Computed values

When the (211) surface of YReB4 (Pbam) is calculated with r2SCAN meta-GGA, the surface energy is 2.3 J/m².
We ran r2SCAN+U+rVV10 on the (0 1 0) TiO(NO3)2 surface (C2/c) and found that its surface energy is 0.2 J/m².